First-principles data

non-crystalline InGaZnO4, In atom (with a share of the trapped electrons; neighbours O at 2.11, 2.15 and 2.18 Å; nearest metal In at 2.84 Å; 1.31 Å from the defect) at an O vacancy (charge 0; the missing O was bonded to 3 In and 1 Zn; nearest metals In at 1.3 Å, In at 2.1 Å, Zn at 2.2 Å, In at 2.9 Å and Ga at 3.0 Å) by r2SCAN (remark: not checked against measurements; a learned potential made the glass; with the core hole its sign may differ) => initial-state In 1s core-level binding energy shift relative to the In average in the defect-free film 0.70 eV, initial-state In 1s core-level binding energy shift relative to the same atom in the defect-free structure 0.70 eV